Simulation summary

- gas-phase dissociative ionization e⁻ + MoO(NMe2) → MoO⁺ + NMe2 + 2 e⁻: r2SCAN-D4//ωB97X-D3(BJ) (remark: not checked against measurements; a ground state's spin is unsure) thermochemical threshold at 0 K 11.18 eV
- dissociative attachment of a free electron to AlCl2(OSiH3) (gas phase, products AlCl(OSiH3)⁻ and Cl): r2SCAN-D4//ωB97X-D3(BJ) (remark: not checked against measurements) thermochemical threshold at 0 K 2.99 eV
- the gas-phase dissociative ionization e⁻ + CoBr(CO)3 → CoBr(CO)2 + CO⁺ + 2 e⁻: r2SCAN-D4//ωB97X-D3(BJ) (remark: not checked against measurements; a ground state's spin is unsure) thermochemical threshold at 0 K 15.08 eV
- gas-phase dissociative ionization e⁻ + SiMeF3 → SiF3 + CH3⁺ + 2 e⁻: B2GP-PLYP-D3(BJ)//ωB97X-D3(BJ) (remark: not checked against measurements) thermochemical threshold at 0 K 14.05 eV
- gas-phase dissociative electron attachment e⁻ + Rh(CO)(PMe3) → Rh(CO)⁻ + PMe3: PBE0-D3(BJ)//ωB97X-D3(BJ) (remark: not checked against measurements) thermochemical threshold at 0 K 0.69 eV
- the gas-phase dissociative ionization e⁻ + AlMe(OAc) → Al(OAc)⁺ + CH3 + 2 e⁻: CCSD(T)//ωB97X-D3(BJ) (remark: not checked against measurements) thermochemical threshold at 0 K 9.79 eV
- gas-phase dissociative electron attachment e⁻ + ZrCl3(OEt) → ZrCl3 + OEt⁻: PBE0-D3(BJ)//ωB97X-D3(BJ) (remark: not checked against measurements) thermochemical threshold at 0 K 3.37 eV
- gas-phase dissociative ionization e⁻ + SnCl2(OMe2) → SnCl2⁺ + Me2O + 2 e⁻: PBE0-D3(BJ)//ωB97X-D3(BJ) (remark: not checked against measurements) thermochemical threshold at 0 K 10.55 eV
- gas-phase dissociative ionization e⁻ + SnCl2(OMe2) → SnCl(OMe2)⁺ + Cl + 2 e⁻: r2SCAN-D4//ωB97X-D3(BJ) (remark: not checked against measurements) thermochemical threshold at 0 K 10.25 eV
- dissociative electron capture by gaseous WOCl4(C2H4) to give WCl4(C2H4) + O⁻: PBE0-D3(BJ)//ωB97X-D3(BJ) (remark: not checked against measurements; a ground state's spin is unsure) thermochemical threshold at 0 K 4.18 eV
- gas-phase dissociative ionization e⁻ + nPrCHO → CH2CHO⁺ (rearranged) + C2H5 + 2 e⁻, parent molecule: butanal: PBE0-D3(BJ)//ωB97X-D3(BJ) thermochemical threshold at 0 K 12.51 eV
- gas-phase dissociative electron attachment e⁻ + TiF4(SMe2) → TiF4⁻ + Me2S: B2GP-PLYP-D3(BJ)//ωB97X-D3(BJ) (remark: not checked against measurements) thermochemical threshold at 0 K -1.04 eV
- gas-phase dissociative ionization e⁻ + GeH2(iPr) → GeH2 + iPr⁺ + 2 e⁻: CCSD(T)//ωB97X-D3(BJ) (remark: not checked against measurements) thermochemical threshold at 0 K 9.32 eV
- the gas-phase dissociative electron attachment e⁻ + GaH2(NMe3) → GaH2⁻ + NMe3: r2SCAN-D4//ωB97X-D3(BJ) (remark: not checked against measurements) thermochemical threshold at 0 K -0.12 eV
- gas-phase ion-pair dissociation e⁻ + InHF → InH⁺ + F⁻ + e⁻: PBE0-D3(BJ)//ωB97X-D3(BJ) (remark: not checked against measurements) thermochemical threshold at 0 K 8.26 eV
- gas-phase electron-impact dissociative ionization e + Ge(NH2)2 → Ge(NH2)⁺ + NH2 + 2e: PBE0-D3(BJ)//ωB97X-D3(BJ) (remark: not checked against measurements) thermochemical threshold at 0 K 10.39 eV